We ran DFT-PBE on CaTiO2Te (space group P3m1) and found that its atomic volume is 16.8 A^3/atom.

We ran PBE+D3(BJ) on a 2D form of ordered MoS0.5Se1.5 (space group #8) (2 layers) (remark: doubtful) and found that its electron affinity is 3.73 eV.

We ran DFT-PBEsol on the (010) surface of PtGeO3 (space group Cc) (17.6 Å film) and found that its surface energy per unit area is 1.37 J m⁻².

When Al2CS (space group P3m1) is calculated with DFT-PBEsol, the K0 is 97 GPa.